Simulation summary

crystal	space group	theory	result
RbGe2N3	#36	r²SCAN	c-axis electron effective mass 0.22 m_e; m_e*[010] 0.22 m_e; m_e* along a 0.25 m_e
NaNb2PS10	C2/c	r2SCAN+rVV10	m_e*[010] 5.4 m_e; c-axis electron effective mass 20 m_e; m_e* along a 28 m_e
Li4PbFeO6	#5	r2SCAN+U	electron effective mass along a direction 5° from [100] 2.8 m_e; m_e* at 5° from the ab-plane normal 3.1 m_e; m_e*[010] 4.8 m_e
CeOS	#129	r²SCAN	m_n* parallel to the (001) plane 5.6 m_e; c-axis electron effective mass 22 m_e
Rb2Ag2MgCl6	#166	r2SCAN+rVV10	m_n* parallel to the (001) plane 0.33 m_e; c-axis electron effective mass 0.63 m_e
Tl3Ge2Br2Cl5	#139	r2SCAN+rVV10	m_n* parallel to the (001) plane 0.20 m_e; c-axis electron effective mass 19 m_e
Cs2Pa2S5	#64	r2SCAN+rVV10	c-axis electron effective mass 5.0 m_e; m_e*[010] 5.3 m_e; m_e* along a 22 m_e
CuRuO3F	#2	r²SCAN	electron effective mass along a direction 2° from [100] 0.62 m_e; effective electron mass at 15° to the [011] direction 2.7 m_e; m_e* at 20° from the ab-plane normal 5.4 m_e
KAgB2Cl8	R-3	r²SCAN	m_n* parallel to the (001) plane 1.0 m_e; c-axis electron effective mass 1.2 m_e
SrPb2NpO6	#146	r²SCAN	m_n* parallel to the (001) plane 13 m_e; c-axis electron effective mass 25 m_e
RbScGeS3	#11	r2SCAN+rVV10	m_e*[010] 0.21 m_e; electron effective mass along a direction 9° from [100] 3.5 m_e; m_e* at 9° from the ab-plane normal 4.7 m_e
InGeTaO6	#163	r²SCAN	m_n* parallel to the (001) plane 0.37 m_e; c-axis electron effective mass 0.60 m_e
CsRbAu2Se2	#38	r2SCAN+rVV10	m_e* along a 0.29 m_e; c-axis electron effective mass 0.35 m_e; m_e*[010] 1.2 m_e
K3TaPo3Se	#160	r2SCAN+rVV10	m_n* parallel to the (001) plane 0.89 m_e; c-axis electron effective mass 2.3 m_e
K2AgYCl6	#14	r2SCAN+rVV10	m_e* at 11° from the ab-plane normal 0.92 m_e; m_e*[010] 1.0 m_e; electron effective mass along a direction 11° from [100] 1.1 m_e
Ba2InCrTe5	#36	r2SCAN+rVV10	m_e* along a 0.41 m_e; c-axis electron effective mass 0.63 m_e
CaSnI4	#10	r2SCAN+rVV10	m_e*[010] 0.27 m_e; c-axis electron effective mass 0.60 m_e; m_e* (⊥ bc) 7.7 m_e
Fr5NbO4F2	Amm2	r2SCAN+rVV10	m_e*[010] 0.40 m_e; c-axis electron effective mass 0.43 m_e; m_e* along a 0.45 m_e
Li2Tl3Br5	#71	r2SCAN+rVV10	m_e*[010] 0.23 m_e; m_e* along a 0.39 m_e
Li2PbHfF8	#82	r²SCAN	m_n* parallel to the (001) plane 2.8 m_e; c-axis electron effective mass 6.2 m_e
ZnAl2S4	#111	r²SCAN	m_n* parallel to the (001) plane 0.50 m_e; c-axis electron effective mass 0.51 m_e
K3Y2NpTe6	#12	r2SCAN+rVV10	electron effective mass along a direction 2° from [100] 0.40 m_e; m_e*[010] 0.50 m_e; m_e* at 2° from the ab-plane normal 0.77 m_e
CaCuF4	#30	r²SCAN	c-axis electron effective mass 3.3 m_e; m_e* along a 6.3 m_e; m_e*[010] 6.3 m_e
KLiPbCl4	#11	r2SCAN+rVV10	m_e*[010] 0.80 m_e; effective mass of electrons at an angle of 3° to the crystallographic c axis 1.8 m_e; m_e* at 3° from the (100) plane normal 4.2 m_e
CaIn2F8	#12	r²SCAN	effective electron mass at 4° to the [10−1] direction 0.45 m_e; m_e*[010] 0.50 m_e; effective electron mass at 23° to the [101] direction 0.53 m_e
Cs4Cu6S5	#157	r2SCAN+rVV10	m_n* parallel to the (001) plane 0.62 m_e; c-axis electron effective mass 0.63 m_e
CsCoZrSe3	#11	r2SCAN+rVV10	m_e*[010] 0.31 m_e; m_e* at 20° from the (100) plane normal 1.1 m_e; effective mass of electrons at an angle of 20° to the crystallographic c axis 3.6 m_e
Li2Mg3GeSi	#160	r²SCAN	m_n* parallel to the (001) plane 0.28 m_e; c-axis electron effective mass 0.33 m_e
LiY3Si2O8F2	#15	r²SCAN	m_e*[010] 1.0 m_e; m_e* at 15° from the ab-plane normal 1.1 m_e; electron effective mass along a direction 15° from [100] 1.1 m_e
PaAmO4	#123	r²SCAN	m_n* parallel to the (001) plane 1.5 m_e; c-axis electron effective mass 1.4 m_e
C12H11BrN2O	#2	r2SCAN+rVV10	effective electron mass at 3° to the [101] direction 3.0 m_e; effective electron mass at 2° to the [110] direction 6.4 m_e; effective electron mass at 22° to the [1−10] direction 25 m_e
C14H16CdN2O6S	#15	r2SCAN+rVV10	effective electron mass at 4° to the [10−1] direction 3.2 m_e; m_e*[010] 5.2 m_e; m_e* at 24° from the ab-plane normal 21 m_e